Calculated properties

Interstitial Mo in monoclinic HfO2 in P21/c (net spin 2 μB at charge +2 and 1 μB at charge +1, in a metastable form at charge +1) was studied in HSE06 hybrid DFT (remark: the host also self-traps holes; such barriers missed their lab check, and real ones can be far lower), where its classical hole-capture energy barrier from the crossing of the configuration-coordinate curves, initial charge +1 equals 2.02 eV and its hole capture barrier from Marcus theory (initial charge state +1) equals 2.01 eV. Within DFT (PBEsol), a 4-atom Pt cluster on bare β-Si3N4(0001) (lowest form found, unreacted with the surface) (remark: the same calculation in r2SCAN+rVV10 missed its lab check; the surface is metastable, as it has a lower form) is found to have a −E_form per atom of the adsorbed cluster, relative to isolated adatoms (positive = stable) of -0.08 eV, a reaction energy for cluster(N) → cluster(N−1) + isolated adatom, all adsorbed of -0.47 eV, an E_form per atom (vs. bulk metal) of 0.40 eV and a binding energy relative to separate adsorbed clusters of 2 and 2 atoms (positive if bound) of -0.67 eV. A C atom (bonded to 4 C) of intact adsorbed tBuCOOH on bare Cu(111) surface (coverage = 1.14/nm2) was studied in r²SCAN ΔSCF on r²SCAN+rVV10 geometries (remark: not checked against measurements), where its initial-state part of the C 1s shift (relative to C bonded to 4 C in gaseous tBuCOOH, after adding the adsorbate-free surface's work function) equals 1.04 eV. Within HSE06-D3(BJ)//r²SCAN+rVV10, the reaction Mo(cht)(CO)3 → Mo(cht)(CO)2* + CO (Mo(cht)(CO)3 = tricarbonyl(cycloheptatriene)molybdenum) on native oxide of molybdenum, modeled as amorphous MoO3 with 4.1 OH per nm² (1.46 nm² supercell) (remark: r2SCAN+rVV10 missed its lab check on barriers; an electron probably moves on adsorption; from a constrained structure, not a true saddle; one patch of a glass that a learned potential made) is found to have an activation barrier from the adsorbed state of 0.54 eV. Within r²SCAN+rVV10 with PBEsol's Born charges and ε∞, the anatase polymorph of TiO2 with 4 Al and 4 Ta incorporated substitutionally at Ti sites for every 8 formula units (lowest-energy config. found, stress = 0, SG P2/c, ideal anatase axes, a ≤ b, single domain, const. strain, T = 0 K) (remark: this method missed its lab check) is found to have an avg. static dielectric constant κ of 13.2, an εs along a of 12.5, a b-axis static dielectric constant of 12.5 and a c-axis static κ of 14.5. Within harmonic transition-state theory on optB88-vdW//rev-vdW-DF2, the reaction Ru(CH2C(CH)CH2)(CO)3* → Ru(CO)3* + CH2C(CH)CH2* on Ru(10-11) (remark: the same calculation in rev-vdW-DF2 missed its lab check on barriers; only an estimate, as no saddle converged) is found to have a log10 of the forward rate constant in s⁻¹ at 200 °C of 7.8, a log10 of the forward rate constant in s⁻¹ at 300 °C of 8.7 and a log10 of the forward rate constant in s⁻¹ at 400 °C of 9.3. the reaction Mo((CH3)3CN)2Cl2* + Zn* → Mo((CH3)3CN)2Cl* + ZnCl* on Mo(110) was studied in harmonic transition-state theory on optB88-vdW//rev-vdW-DF2 (remark: the same calculation in rev-vdW-DF2 missed its lab check on barriers), where its common logarithm of the rate constant of the forward reaction in s⁻¹ per site, at 200 °C and unit coverages equals 8.2, its common logarithm of the rate constant of the forward reaction in s⁻¹ per site, at 300 °C and unit coverages equals 9.1, its common logarithm of the rate constant of the forward reaction in s⁻¹ per site, at 400 °C and unit coverages equals 9.8 and its log10 of the site-normalized backward rate constant in s⁻¹ at unit coverages, 300 °C equals 12.7. Within rev-vdW-DF2, AlH(CH3)F surface species on an Al3Ta(110) slab with aluminum termination is found to have a change in zero-point energy upon adsorption of 0.05 eV, an adsorbate net charge from Bader charge analysis of -0.85 e, an adsorption-induced work function shift Δφ for a surface area of 1.4 nm² per adsorbate of 0.14 eV and a highest adsorbate normal-mode frequency (harmonic approximation) of 3004 1/cm.